DFT results

- FeCo7Ni2 [P-1, No. 2], Au_{Co} (next to 9 Co, 1 Fe and 2 Ni), 1 in 21: SevenNet-l3i5 (machine-learned potential) substitution energy E_sub 0.85 eV
- V6B3C [C2/m, No. 12]: DFT (r2SCAN) formation energy -0.57 eV/atom
- BiSeBr, sheet: r²SCAN+D3(BJ)-ATM theoretical maximum bandgap in the neighbourhood of the Fermi energy 1.944 eV, theoretical energy gap between occupied and unoccupied states 1.944 eV
- Ba3ScHf2O9 [P-3m1, No. 164], Zr_{Hf}, 1 in 4: r²SCAN+SOC (remark: doubtful: it includes the strain energy of another functional's geometry) substitution energy E_sub 0.27 eV
- Al2C [P6_3/mmc, No. 194]: DFT (PBEsol) theoretical band gap Eg 0.00 eV
- CdZn3S3Se [P3m1, No. 156], neutral Zn_{Cd} (next to 1 S and 3 Se), 48-atom cell, from the pure elements: hybrid DFT (HSE06) defect formation energy -0.54 eV
- RaO [Fm-3m]: SCAN+rVV10 (remark: doubtful: it includes the strain energy of another functional's geometry) formation energy -2.65 eV/atom
- TiV5Sn2 [P-4m2, No. 115], neutral v_{Sn}, 32-atom cell: OFR2 average DOS within approximately ±0.4 eV of the Fermi level 1.147 states/eV per atom
- tetragonal CePdAl3: MS-PBEl (remark: doubtful: it includes the strain energy of another functional's geometry) formation energy -0.68 eV/atom
- LaPd7As2 (100) [I4/mmm, No. 139], 4.1 Å film: DFT (PBEsol) (remark: doubtful) average DOS within approximately ±0.2 eV of the Fermi level 0.638 states/eV per atom
- VPt2Se4Te2 [C2/m, No. 12], neutral vanadium-on-Te antisite defect, 27-atom cell: rVV10 average DOS within approximately ±0.4 eV of the Fermi level 0.578 states/eV per atom, spin polarization near the Fermi level 50.67 %, total spin moment per cell 6.684 Bohr magnetons, maximum spin magnetic moment on a single atom 1.917 Bohr magnetons
- ordered Cd0.2Hg0.8Te [I-4, No. 82]: PBE0-1/3 (remark: doubtful: the run may have ended in a false, metastable or unconverged electronic or spin state) theoretical maximum bandgap in the neighbourhood of the Fermi energy 0.737 eV, theoretical energy gap between occupied and unoccupied states 0.737 eV; vs lab value: Cd0.2Hg0.8Te (alloy, F-43m): band gap = 0.16 eV (298 K, optical absorption)
- MnCo [Pm-3m, No. 221]: DFT (PBEsol) average DOS within approximately ±0.4 eV of the Fermi level 0.926 states/eV per atom, spin polarization near the Fermi level 73.20 %, maximum spin magnetic moment on a single atom 2.631 Bohr magnetons
- Ca2Ni3AlSi4 [P-4m2, No. 115], Sn_{Al}, 1 in 4: DFT (r2SCAN) substitution energy E_sub 1.07 eV
- MgCdHg3S5 [R3m], (11-20) surface, 8.3 Å film: DFT (r2SCAN) surface formation energy 0.35 J/m²
- Cr4Al (110) [I4/m, No. 87], 13.6 Å film: rMGGAC WF 3.90 eV